Calculated properties

Task: estimate the BEEF-vdW result for TaMn3Ge2C2 (P3m1).
Answer: formation enthalpy -0.2 eV per atom

Q: What does optB88-vdW give for AgAl₃Cu (I4mm, #107)?
A: The density of states N(E) averaged over approximately E_F ± 0.2 eV is 0.342 states/eV per atom.